Computed values

With r2SCAN+SOC, we obtain for rhombohedral SrIn2P2 (#166) (remark: The undoped crystal's own electrons and holes change the coefficient by 10 μV/K or more up to 10¹⁸ per cm³ at 900 K, and the second set's often at heavier doping and lower temperature too. Those values hang on the gap, and on giving electrons and holes the same relaxation time. r2SCAN usually makes a gap too narrow. HSE06 gives these bands a gap of 0.95 eV) a thermopower S (undoped, T = 600 K) of -107 μV K⁻¹ and a thermopower S (undoped, T = 900 K) of -26 μV K⁻¹.